Computed values

Ta3Tc (P4/mmm) / r2SCAN / formation energy from the elements -0.3 eV per atom
perovskite CdSnO$_{3}$ / r2SCAN / formation energy from the elements -1.6 eV per atom
YTaNb$_{2}$O$_{6}$ (Amm2) / r2SCAN / formation energy from the elements -3.0 eV per atom
CuHg$_{3}$GaTe$_{5}$ (C222$_{1}$) / r²SCAN+rVV10 / formation energy from the elements -0.2 eV per atom
PbGe$_{3}$O$_{8}$ (Cmmm) / r2SCAN / formation energy from the elements -1.5 eV per atom
Sc$_{3}$AlO (Pm$\bar{3}$m) / r²SCAN+rVV10 / formation energy from the elements -1.6 eV per atom
InPaO$_{3}$ (Pm$\bar{3}$m) / HSE06 / formation energy from the elements -2.7 eV per atom
LiNdTe5Se (P21/m) / vdW-DF3-opt2 / formation energy from the elements -0.7 eV per atom